Computed values

Formula, Symmetry, Case, Functional, Remark, Result
cubic AlNi, "Pm-3m, #221", "Fe substituting for Ni at the (112) antiphase boundary, displacement vector 1/2[11-1]", RPBE on r2SCAN geometries, not checked against measurements, segregation energy at the site closest to the fault plane (negative = bound) 0.063 eV
Ni3Si, Pm-3m, Nb on Ni's site, DFT-r2SCAN, not checked against measurements, "defect formation energy of dissolved Nb, chemical potentials fixed by bulk Nb and bulk Ni 1.25 eV"
reaction Ti(N(CH3)2)3Cp(g) + 8 Al(CH3)2Cl(g) + 9/2 H2(g) → Al3Ti(s) + AlCp(g) + 4 Al(CH3)Cl2(g) + 3 HCN(g) + 15 CH4(g), -, -, rev-vdW-DF2, "this method missed its lab check, putting depositions too far uphill", "reaction energy (electronic) -1.91 eV; free energy change of the reaction at 200 °C, 1 bar of each gas -6.73 eV; free energy change of the reaction at 300 °C, 1 bar of each gas -7.76 eV; free energy change of the reaction at 400 °C, 1 bar of each gas -8.75 eV"
(10-10) face of GaN with one F adsorbed on each topmost Ga site and one H on each topmost N site, -, "etch step *GaF + *NH + HF(g) → *GaF-F + *NH-H (HF splitting its H-F bond over GaF and NH), 0.99 nm² supercell", r2SCAN+rVV10, -, final-state length of the newly formed Ga–F bond 1.83 angstrom; final-state length of the newly formed N–H bond 1.03 angstrom
zincblende ZnTe, -, "Si replacing Te, [defect] = 1×10²⁰ cm⁻³, q = -2, ignoring scattering from mobile carriers", r2SCAN + T-matrix and Boltzmann transport, this method missed its lab check on dopants that give free carriers; the defect's scattering is probably a little low; the change in the bonds probably reaches beyond the atoms calculated, "k_L (T = 300 K, boundary scattering length 20 nm) 2.53 W/m·K; k_L (T = 300 K, boundary scattering length 100 nm) 5.05 W/m·K; k_L (T = 300 K, boundary scattering length 1000 nm) 9.88 W/m·K"
aqueous [Cr(C2H8N2)2(H2O)2]³⁺, -, "octahedral, quartet, ligand bound by 4 amine N; ligand, in any protonation state: ethylenediamine", ωB97M-V/SMD//B3LYP-D4 with no outer waters, -, min. WBO(Cr–N_amine) 0.38; maximum Wiberg bond index between Cr and ligand amine N 0.43; Wiberg bond index between chromium and the aqua ligand 0.30
Hf2Si2O5N2 with an amorphous structure, -, "reaction Hf-N + H2 → Hf-H + H-N of one molecule with one Hf-N bond, at one 2.05 Å bond picked for a low transition state, with the attacked Hf bonded to 4 O and 1 N, and the leaving N to 1 Si and 2 Hf at angles of 99° and 122° to the bond, at the transition state", r2SCAN+rVV10, a learned potential made the glass; the attacked bond doesn't fully break, magnitude of the imaginary frequency with all other glass atoms fixed 900 cm⁻¹; interatomic distance from the attacked Hf center to the leaving-group N 2.14 angstrom; Hf–H distance (attacked atom to the molecule's attacking atom) 1.95 angstrom; r(attacking H···transferred H) 0.98 angstrom; separation between the departing nitrogen and the hydrogen being transferred 1.35 angstrom
amorphous gallium-zinc oxide (1:5 Ga:Zn), -, "O atom (bonded to 1 Ga and 3 Zn; 2.91 Å from the defect) (the higher in coupling of 2 such) at interstitial H (charge -1; as a hydroxyl; nearest metals Ga at 2.2 Å, Ga at 2.5 Å, Zn at 2.6 Å, Zn at 2.6 Å and Zn at 2.9 Å)", HSE06 on r2SCAN geometries, "such values missed their lab check; a learned potential made the glass; it may ionize in a larger cell; metals trap two of the electrons, and in HSE06 such forms are almost never as stable as charge +1", ¹⁷O quadrupolar coupling constant C_Q 3.01 MHz